DFT results

| crystal | space group | theory | result |
|---|---|---|---|
| SrPdGeSi2 | No. 107 | DFT (r2SCAN) | Sr-4d N(EF) per eV per Sr atom 0.18; Pd-4d N(EF) per eV per Pd atom 0.19; Ge-4s N(EF) per eV per Ge atom 0.026; Ge-4p N(EF) per eV per Ge atom 0.31; Si-3p N(EF) per eV per Si atom 0.32 |
| La4BiTe3 | No. 166 | r2SCAN+rVV10 | DOS at the Fermi level 0.58 per eV per atom |
| MoRu2Zn | No. 225 | DFT (r2SCAN) | formation energy -0.11 eV/atom |
| Li2PbMgO4 | I-4m2 | DFT (r2SCAN) | number of electrons in occupied 6s states per Pb atom 0.9; normalized first moment of the occupied Pb 6s projected density of states about the VBM -6.84 eV; number of electrons in occupied 6p states per Pb atom 0.9; normalized first moment of the occupied Pb 6p projected density of states about the VBM -3.34 eV; number of electrons in occupied 2p states per O atom 5.2; normalized first moment of the occupied O 2p projected density of states about the VBM -1.71 eV |
| YTi2Ga4 | I4/mmm | DFT (r2SCAN) | optical absorption per unit volume of a small spherical particle in water between 400 and 700 nm 14 μm²/μm³; optical absorption per unit volume of a small spherical particle in water between 700 and 1350 nm 5.4 μm²/μm³ |
| Nd2O2(O2) | No. 12 | DFT (r2SCAN) | b-axis electron effective mass 0.71 m0; effective mass mn* for electrons 13° away from the a axis 0.72 m0; electron mass 13° off the ab-plane normal 2.1 m0 |
| YPt2GaAl | No. 119 | DFT (r2SCAN) | optical absorption per unit volume of a small spherical particle in water between 400 and 700 nm 29 μm²/μm³; optical absorption per unit volume of a small spherical particle in water between 700 and 1350 nm 3.6 μm²/μm³ |
| Ba2Mg12Al5 | No. 166 | DFT (r2SCAN) | shortest Al–Al bond length 2.72 angstrom; distance between the nearest magnesium and aluminum atoms 2.93 angstrom; distance between the nearest barium and aluminum atoms 3.52 angstrom |
| Pt3Bi2 | No. 72 | DFT (r2SCAN) | interband contribution to ε2 at 3 eV 16; interband contribution to ε2 at 5 eV 8.9 |
| La4As3F | No. 65 | r2SCAN+rVV10 | bulk modulus 65 GPa |
| Rb2YScTe4 | No. 10 | r2SCAN+rVV10 | energy above the ground-state hull 8 meV per atom; cohesive energy 4.09 eV/atom; D_calc 4.80 g/cm^3; formation energy E_f calculated with spin–orbit coupling (SOC) -1.552 eV/atom |
| Hf3CSb | No. 63 | DFT (r2SCAN) | L* 74; a* coordinate in CIELAB color space 1; colour coordinate b* 7; C*ab 7 |
| HfRh8 | No. 139 | DFT (r2SCAN) | dip position in the reflection spectrum 420 nm; R_min at the reflectivity dip 62 % |
| Yb6NpO12 | No. 148 | r2SCAN+U | formation energy -3.50 eV/atom |
| Au14ZnGa | No. 65 | DFT (r2SCAN) | mean ε2 over 800–2500 nm (interband only, no Drude term) 26 |
| YNiPtGa | No. 186 | DFT (r2SCAN) | optical absorption per unit volume of a small spherical particle in water between 400 and 700 nm 24 μm²/μm³; optical absorption per unit volume of a small spherical particle in water between 700 and 1350 nm 5.7 μm²/μm³ |